Simulation summary

Task: estimate the PBEsol result for Si: the Si(001) surface with 1 B, 1 Cl and 2 H added, structure e7a2f8.
Answer: energy from the start -0.37 eV

Task: estimate the PBEsol result for HfO2: monoclinic HfO2 with 1 Al and 1 N added, and 1 Hf and 2 O removed, in charge state −2, structure bda3d6.
Answer: energy from the start -0.10 eV